Ir3Zn(100) (I4/mmm, no. 139), 9.6 Å thin film by r²SCAN → surface energy γ 2.69 J/m2
RuRh2Pt (I4/mmm), (100) surface, 9.5 Å film by r2SCAN+SOC (remark: doubtful: it includes the strain energy of another functional's geometry) → surface energy γ 2.72 J/m2